formula  space group  system  theory  result
KNa4CuO2Se  P4/mmm  -3% uniaxial strain along [001]  PBEsol  frequency of the lowest Γ-point optical mode (negative values denote imaginary frequencies) 69.56 cm^-1; one-third of the trace of the high-frequency dielectric tensor 3.643; mean long-wavelength refractive index 1.909; signed birefringence (nε − nω) 0.038
MgZnTe2  I-42d  +1% biaxial strain in the (110) plane, other dimensions held  PET-OMAD-S (machine-learned potential)  frequency of the lowest Γ-point optical mode (negative values denote imaginary frequencies) 52.44 cm^-1
TiAl  P4/mmm  on the lattice of MnAl  LDA  frequency of the lowest Γ-point optical mode (negative values denote imaginary frequencies) 450.6 cm^-1
Fe2CoNiPd4P4  I-42m  +4.5% shear strain between [100] and [001]  MACE-MPA-0 (machine-learned potential)  frequency of the lowest Γ-point optical mode (negative values denote imaginary frequencies) 66.01 cm^-1
Cu2CdSiSe4  Pmn21  -1% uniaxial strain along [100]  HSE06  frequency of the lowest Γ-point optical mode (negative values denote imaginary frequencies) 43.52 cm^-1
IrIn6  P4/mmm  -3% biaxial strain in the (001) plane, other dimensions held  r2SCAN  frequency of the lowest Γ-point optical mode (negative values denote imaginary frequencies) 12.42 cm^-1
SnPb2CGe2  I-4m2  +5.4% shear strain between [001] and [110]  r2SCAN  frequency of the lowest Γ-point optical mode (negative values denote imaginary frequencies) 39.67 cm^-1
Li5CuO4  C2/m  -  r2SCAN  frequency of the lowest Γ-point optical mode (negative values denote imaginary frequencies) 253.2 cm^-1